Simulation summary

rocksalt-structured ZnO with 4.17% of its cation sites taken by Na and 4.17% by In (fully relaxed, single Zn44Na2In2O48 SQS) was studied in DFT-LDA (remark: the same calculation in HSE06 missed its lab check), where its theoretical bandgap energy (counting any defect levels) equals 1.01 eV. Within r2SCAN+rVV10, interstitial Mg in Ge4Se3S (P-1) (an ordered alloy) (remark: the guest may have taken a host atom's site) is found to have a nearest-neighbor Mg-S distance (charge state 0) of 2.37 Å. A Re substitutional on Ga (Re_Ga) in ordered Ga0.5Al0.5Sb (P-4m2) (alloy with ordered site occupancies) was studied in HSE06 hybrid DFT, where its most positive thermodynamically stable charge state equals 1 e and its lower limit of the stable charge states equals 0.00 e. Within r2SCAN meta-GGA, an O atom (bonded to 2 In, 1 Ga and 1 Zn at 1.91 to 2.32 Å) in amorphous In-Ga-Zn oxide (In:Ga:Zn = 3:2:1) (defect-free, quenched sample 6) (remark: such values missed their lab check; a learned potential made the glass; the sign means little, as η is near 1) is found to have a ¹⁷O quadrupole coupling constant (C_Q) of 2.51 MHz and a quadrupolar asymmetry parameter ηQ of 0.97. The band of the S-C stretch of CH2 bonded to C and S (one mode per cell) at the reacting site after the step EtSH → SEt* + H* (EtSH dissociates at a bond to H) on clean Co(0001) surface (supercell cross-section 0.8 nm²) was studied in DFT (PBEsol) (remark: the product may have lower forms), where its bond length averaged over the stretching bonds equals 1.836 Å. the aqueous cleavage of the Si-Si bond of SiF3-Si(GeH3)3 (a cluster model of SiGe) by water (3 further explicit waters, in pure water, an alternative to the lowest path found, associative path) was studied in PBE0-D3(BJ)/SMD//B3LYP-D4 (remark: this method missed its lab check), where its Gibbs free energy of activation ΔG‡ at 25 °C for the greatest climb from the reactants or any previously reached minimum equals 75.8 kJ mol⁻¹. Within r2SCAN meta-GGA, the Al-vacancy pair (Al_Si–V_C) in 4H-silicon carbide (hk configuration, C(h) and Si(k) sites, total magnetic moment 1 μ_B for q = 0 and 0 μ_B for q = -1) (remark: the spin is unsure) is found to have a generalized coordinate change ΔQ, charge states 0/-1 of 1.65 amu^½ Å and a largest single-atom relaxation between charge states 0 and -1 of 0.15 Å. Within HSE06+D3(BJ)//r2SCAN+rVV10, a 2-atom Au cluster on hydroxylated monoclinic HfO2(-111), with 2.3 terminal OH and 2.3 bridging OH per nm² (adsorption only, no surface reaction) (remark: the same calculation in r2SCAN+rVV10 missed its lab check) is found to have a relative energy of the upright or heaped isomer with respect to the flat-lying isomer of 0.59 eV. Within HSE06 on r2SCAN geometries, an O atom (bonded to 2 In and 1 Zn; 3.97 Å from the defect) at an O vacancy holding two H (charge +2; as one H on metal and a hydroxyl; the missing O was bonded to 1 In and 2 Ga; nearest metals Ga at 1.9 Å, In at 1.9 Å, Ga at 3.1 Å, Ga at 3.2 Å and Ga at 3.6 Å) in amorphous InGaZnO_x (In/Ga/Zn molar ratio 2/3/1) (remark: such values missed their lab check; a learned potential made the glass; includes a lasting rearrangement of the glass) is found to have a ¹⁷O quadrupole coupling constant (C_Q) of 5.19 MHz. The Li-Li pair (Li_Zn–Li_Zn) in zinc-blende ZnSe (charge 0, Cs symmetry, local vibrational mode: the 2nd highest of 4) was studied in r2SCAN meta-GGA, where its proportion of the vibrational mode's kinetic energy carried by the defect Li with the larger separation from its closest Se equals 0.94, its higher of the kinetic energy distribution (KED) fractions for the 2 selenium atoms 2.43 Å from the defect's lithium equals 0.03, its kinetic energy fraction of the mode localized on the smaller contributor of the 2 Se neighbors at 2.43 Å from the defect Li equals 0.03 and its angle between the displacement and a ⟨110⟩ direction for the defect Li farther from its nearest Se equals 0 degrees. Within r2SCAN+rVV10, a 2-atom Co cluster on monolayer MoTe2 (lowest heaped or upright form) (remark: an atom lies within the surface) is found to have a minimum Co–Co distance within the cluster of 2.66 Å, a shortest distance to a surface Mo atom of 2.26 Å, a net Bader charge of the cluster of 0.05 e, a cluster-projected net spin moment, Hirshfeld scheme of 2.2 Bohr magnetons and a cluster–substrate binding energy excluding the relaxation of the detached cluster (positive = bound) of 4.52 eV. the transition state for diffusion of F into the Al/Co-terminated CoAl(110) surface (the most weakly bound atom of an adsorbed layer of 4.4 F atoms/nm² (3 per cell), with the others left on the surface, between its most stable site up to 2.15 Å deep and that 2.15 to 4.3 Å deep) was studied in rev-vdW-DF2 (remark: the saddle leads to a state with a displaced host atom), where its maximum displacement d_max of any host atom in response to all F in the supercell equals 0.62 Å and its lattice distortion energy of the host per cell, induced by all F atoms together equals 2.42 eV.